DFT results

r2SCAN gives orthorhombic Bi2MnPtO8 [#65] a mean Bader charge on bismuth atoms of 2.37 e, a mean Bader charge on manganese atoms of 1.93 e, a mean Bader charge on platinum atoms of 1.65 e and a mean Bader charge on oxygen atoms of -1.04 e.
r2SCAN gives monoclinic Tm2Mo2C3 [#12] a Fermi-level density of states of 0.33 per eV per atom.
r2SCAN predicts that orthorhombic SrCa3Au2 [#26] has a V/N of 30.1 Å3/atom.
r2SCAN+rVV10 gives monoclinic C14H18Cl2N2PdS2 [#14] a valence-band separation Ev1 − Ev2 of 0.00 eV.
HSE06 predicts that orthorhombic Ag3SbS4 [#31] has a calculated smallest valence-to-conduction band separation at the same k-point of 1.19 eV, a calculated band-gap energy (incl. SOC) of 1.18 eV and a calculated minimum direct band gap with spin-orbit coupling of 1.18 eV.
r2SCAN gives orthorhombic Sc2Ni4Zn3 [#64] a CIE 1976 lightness of 81, a CIELAB a* (+ red, − green) of 2, a CIE b* of 3 and a C*ab of 4.
r2SCAN+U predicts that cubic Cs2CaPuI6 [#225] has a modulus of the Pu atomic spin moment with SO coupling of 5.50 μ_B and a total spin magnetic moment with spin-orbit coupling of 5.88 μB per formula unit.
r2SCAN+rVV10 gives triclinic C8H3ClO3 [#2] a heat of formation of -0.35 eV/atom.
r2SCAN+U+rVV10 predicts that WSe6ICl6 [P-1] has a shortest Se–Se bond length of 2.29 Å, a first-neighbor distance r(W–Cl) of 2.33 Å and a first-neighbor distance r(Se–I) of 2.76 Å.
HSE06 predicts that monoclinic RbFeNbSe3 [#11] has a calculated band-gap energy of 0.68 eV.
r2SCAN gives monoclinic Y2Ru2Sn [#15] a zz component of the Sn electric-field-gradient tensor in its principal axis system of -14.2 ×10²¹ V/m² and an asymmetry parameter of the electric field gradient at Sn of 0.06.
r2SCAN gives triclinic TlC3H2Se [#2] a G-modulus of 8.2 GPa, a modulus of elasticity of 21.3 GPa, a Poisson's ratio σ of 0.29, a ρ of 4.84 g/cm^3, a hydrostatic bulk modulus of 15.6 GPa and a universal elastic anisotropy (AU) of 2.1.
r2SCAN+SOC gives orthorhombic LuSCl [#59] a bandgap (r2SCAN, SOC included) of 3.15 eV.
r2SCAN gives monoclinic Zr4CoRh3 [#6] a 4d orbital population per Zr atom (occupied states) of 2.9, an occupied Zr 4d band center relative to the Fermi level of -2.49 eV, a 3d orbital population per Co atom (occupied states) of 7.9, an occupied Co 3d band center relative to the Fermi level of -1.75 eV, a 4d orbital population per Rh atom (occupied states) of 8.3 and an occupied Rh 4d band center relative to the Fermi level of -3.02 eV.
r2SCAN gives La9In2Al [P4/mmm] a total magnetic moment per atom of 0.16 μ_B/atom.
r2SCAN gives monoclinic Pd2SnAs [#14] a zz component of the Sn electric-field-gradient tensor in its principal axis system of -8.16 ×10²¹ V/m², an asymmetry parameter of the electric field gradient at Sn of 0.79, a zz component of the As electric-field-gradient tensor in its principal axis system of -7.24 ×10²¹ V/m², an asymmetry parameter of the electric field gradient at As of 0.72, a magnitude of the As quadrupole coupling constant of 54.4 MHz and a highest NQR transition frequency for As of 29.5 MHz.